We ran DFT-HSE06 on the (101) surface of cobalt silicide (Co₅Si) (P4/mmm) (5.0 Å film) and found that its calculated band gap is 0.00 eV.